First-principles data

Compound	Space group	Functional	Volume [Å³ per atom]
Mn2CrCl6	C2/m	r2SCAN+U+rVV10	21.6